First-principles data

[optB88-vdW//rev-vdW-DF2] H-transfer step from adsorbed CH3C(O)2CHC(CH2)O to the Ru(10-11) surface, CH3C(O)2CHC(CH2)O* → CH3C(O)2CHC(CH)O* + H* (remark: not checked against measurements): ΔE_rxn (species adsorbed separately) = 0.23 eV
[r2SCAN+rVV10] methylated amorphous SiO2 as a model for SiOCH, with 2.8 Si–CH3 nm⁻² and 1.4 OH nm⁻², reaction [C7H5O2]* + Ru(EtCp)2 → EtCp* + [C7H5O2]Ru(EtCp) (Ru(EtCp)2 = bis(ethylcyclopentadienyl)ruthenium) at a full inhibitor layer of benzoic acid (bound by PhCOOH + OH* → C7H5O2* + H2O; 0.7 per nm²), 1.45 nm² cell (remark: not checked against measurements; one patch of a glass that a learned potential made; the slab may have a lower form): ΔE_r for non-interacting reactants going to non-interacting products = 2.86 eV
[optB88-vdW//r2SCAN+rVV10] bare Mo(110) surface, reaction MoOCl4 → MoOCl3* + Cl* at a full inhibitor layer of trimethoxy(propyl)silane (bound by Si(nPr)(OMe)3 → SiC5H13O2* + CH2O* + ½ H2; 2.0 per nm²), less one molecule per cell,, 1.54 nm² cell (remark: not checked against measurements): ΔE, separated reactants → adsorbed products = -6.89 eV